DFT results

When magnesium lead oxide (Mg$_{3}$PbO$_{4}$) (space group #107) is calculated with DFT (LDA) (remark: doubtful: the cell and its end members may not have kept one structure), the mixing energy relative to PbO and MgO in the P4/nmm structure is 26.39 meV per atom.